First-principles data

Q: What does vdW-DF3-opt1 give for the Sc-Zr-Rh compound Sc$_{4}$ZrRh$_{5}$ [P4/mmm]?
A: The density of states within about 0.4 eV of the Fermi level is 0.586 states/eV per atom.

Q: What does r²SCAN+rVV10 give for Se$_{2}$O [C2]?
A: The volume is 19.8 Å³/atom.